## orthorhombic ordered GaTe<sub>0.5</sub>Se<sub>0.5</sub> (Pnma)
PBEsol+D3 results
hole mass (harmonic mean over directions): 0.160 m_e

## Cs2SnCl4I2 (I4/mmm)
rSCAN results
hole mass (harmonic mean over directions): 1.321 m_e

## rhombohedral CsRbBr<sub>2</sub>F<sub>12</sub> (R-3m)
TM results
remark: doubtful
hole mass (harmonic mean over directions): 6.903 m_e

## Y2CdMgAs2O2 (P-4m2)
DFT-LDA results
hole mass (harmonic mean over directions): 0.389 m_e

## Al5As3PSb (Cm)
r²SCAN results
hole mass (harmonic mean over directions): 0.345 m_e
shear modulus (Hill average): 43.40 GPa
Young's modulus (Hill average): 108.9 GPa
energy of mixing from Al5As4Sb and Al5P4Sb in the Imm2 structure: 2.212 meV/atom
Poisson's ratio (Hill average): 0.254
Vickers hardness (empirical estimate): 6.553 GPa

## monoclinic La<sub>4</sub>N<sub>2</sub>O<sub>3</sub> (C2/m)
GGA-PBEsol results
hole mass (harmonic mean over directions): 1.286 m_e
shear modulus (Hill average): 37.20 GPa
Young's modulus (Hill average): 98.44 GPa
Poisson's ratio (Hill average): 0.323
longitudinal speed of sound in a polycrystal: 4.793 km/s

## Ra2TlTaO6 (Fm-3m)
r²SCAN+D3(BJ) results
remark: doubtful
hole mass (harmonic mean over directions): 0.745 m_e

## monoclinic copper bismuth oxide (CuBi<sub>3</sub>O<sub>6</sub>) (P2/m)
HSEsol results
remark: doubtful
hole mass (harmonic mean over directions): 1.760 m_e

## triclinic AlGa<sub>3</sub>PAs<sub>2</sub>Sb (P1)
GGA-PBEsol results
hole mass (harmonic mean over directions): 0.131 m_e
energy of mixing from Ga4PAs2Sb and Al4PAs2Sb in the I-4 structure: 3.038 meV/atom

## rhombohedral rubidium platinum selenide (RbPt<sub>2</sub>Se<sub>3</sub>) (R-3m)
HSE results
hole mass (harmonic mean over directions): 0.977 m_e

## monoclinic NbSe<sub>2</sub>Br<sub>2</sub> (C2/m), free-standing 2D crystal, 1 layer
r²SCAN+D3(BJ) results
remark: doubtful
hole mass (harmonic mean over directions): 3.582 m_e

## tetragonal AgBO<sub>2</sub> (I-42d)
r²SCAN results
remark: doubtful
hole mass (harmonic mean over directions): 2.294 m_e